Computed values

the aqueous conversion of [Ga(C4H4O5)(H2O)3]⁺ (octahedral, singlet, ligand bound by 1 alcohol OH and 2 carboxyl O, protonated at coordinated alcohol O) to [Ga(C4H4O5)(H2O)4]⁺ (octahedral, singlet, ligand bound by 1 alcohol O and 1 carboxyl O, protonated at carboxyl O), balanced by liquid water; ligand, in any protonation state: L-malate / r2SCAN-D4/SMD//B3LYP-D4 with no outer waters (remark: not checked against measurements) / standard Gibbs energy change at 25 °C 0.2 kJ/mol
gas-phase bond fission of TaO2 yielding TaO + O / ωB97M-V//ωB97X-D3(BJ) (remark: not checked against measurements) / bond dissociation energy at 0 K 6.51 eV
a 5-atom Mn cluster on TiN(111), with a full layer of NH in the places of the next N / r2SCAN+rVV10 (remark: an idealized termination; this method missed its lab check; reactions weren't searched for, so a lower one may exist) / energy of a form that breaks surface bonds, relative to the lowest intact form -1.94 eV
amorphous Si3N4 with 4.3 F and 4.3 NH per nm², MoF6 adsorbed, 1.16 nm² cell, gas at 10 Pa / transition-state theory on rev-vdW-DF2//r2SCAN+rVV10 (remark: not checked against measurements; one patch of a glass that a learned potential made; the slab has a lower form) / log10 of the equilibrium fractional coverage by the intact molecule, ignoring reactions (250 °C) -11.5